Simulation summary

Formula	Symmetry	Case	Theory	Result	experiment
tetragonal Bi2Pd	-	(100) surface, 5.0 Å slab	RPBE	work function 3.94 eV	-
GaCl2 (gallium dichloride)	#52	(001) surface, 9.5 Å slab	DFT (PBEsol)	ionization potential 6.95 eV	-
zincblende magnesium selenide	-	-	MS2	theoretical widest gap near the Fermi level 3.383 eV; theoretical gap between filled and empty levels 3.383 eV	band gap = 4.05 eV (zinc blende, 300 K)
Ni2TlS2	-	slab cut parallel to the (101) plane, ~7 Å thick, outermost S replaced by Se	WC	density of states within about 0.2 eV of the Fermi level 0.978 states/eV per atom	-